Simulation summary

Calculations on trigonal Ti2HfBa3O9 (P-3m1, No. 164) with r²SCAN+D3(BJ)-ATM yield an orientationally averaged effective hole mass (harmonic average) of 1.233 mₑ and an ω_max(Γ) of the simulation cell of 785.5 cm-1.